Computed values

Q: What does r²SCAN give for NiZn₂Al [#6]?
A: The mean atomic volume is 13.1 Å³/atom.

Q: What does r²SCAN give for Y₂Cr₃Si₄ [#63]?
A: The enthalpy of formation is -0.57 eV/atom.

Q: What does r2SCAN+rVV10 give for AgNiPS₄ [#12]?
A: The largest local moment is 1.40 μ_B, the magnetization is 0.00 T and the magnetic energy difference ΔE = E_other − E_FM (lowest-energy other order) is -18 meV per magnetic atom.

Task: estimate the r²SCAN result for Ti₉N [#164].
Answer: modulus of rigidity 53 GPa and Young's modulus (Y) 140 GPa

Task: estimate the r²SCAN result for the (110) surface of TaCo6Zn [Fm-3m].
Answer: work function φ 4.58 eV

Q: What does r²SCAN give for ZrCoPd₂ [#8]?
A: The computed energy gap is 0.00 eV.

Q: What does r2SCAN+rVV10 give for Fe₂HfSe₄ [#12]?
A: The enthalpy of formation is -0.78 eV/atom.

Task: estimate the the learned potential PET-OMATPES, at its own relaxed structure and not DFT's result for NiPtS₂ [#12].
Answer: MLIP-relaxed volume 16.41 Å³/atom, MLFF-predicted E_form after MLFF relaxation -0.298 eV/atom and energy relative to competing phases from a machine-learning potential at its own optimized geometries 196 meV/atom

Q: What does r²SCAN give for Hf₂₅Zr₆FeC₃₂ [#221]?
A: The net spin moment is 0.05 μ_B/atom.

Task: estimate the r2SCAN, calibrated result for LaFe4Al8 [P1] (element: Fe).
Answer: Mössbauer isomer shift (IS) of iron-57 0.19 mm/s

Q: What does r2SCAN+U give for CaBiFeO4 [Pna21]?
A: The mean atomic volume is 15.3 Å³/atom.

Task: estimate the r²SCAN result for NiHf2N3 [C2/m].
Answer: mean atomic volume 12.7 Å³/atom